encounter complex in the gas-phase silyl-transfer reaction between PtCl2(CO)2 and Si2Cl6 yielding Pt(SiCl3)Cl(CO)2 and SiCl4, singlet state | ωB97X-D3(BJ) | Pt-Cl bond length (bond that breaks during the reaction) 2.29 Å | Mayer bond index of the Pt-Cl bond that the reaction cleaves 0.80 | interatomic distance for the Si–Si bond that undergoes cleavage 2.31 Å | Mayer bond order of the Si-Si bond cleaved in the reaction 0.90 | Pt-Si internuclear distance for the bond formed in going from reactants to products 4.46 Å | Pt-Si MBO (bond formed on reaction) 0.00